Calculated properties

AlB2P3 (space group P3m1, No. 156), at 2.5 GPa by PBEsol => ΔV/V_0 -2.121 %
PGaSO6 (space group P312) by PBEsol => lowest zone-centre optic mode frequency (negative when imaginary) -386.2 1/cm
InMn (space group P6/mmm, No. 191) by HISS => density of states within about 0.2 eV of the Fermi energy 0.349 states/eV per atom, spin polarization around the Fermi energy -14.33 %, largest atomic spin magnetic moment 4.438 μ_B
manganese distannide (MnSn2) (space group I4/mcm, No. 140) by r2SCAN => formation energy per atom 0.0 eV/atom [experiment: formation enthalpy = -27.4 kJ/mol (tetragonal, 298 K)]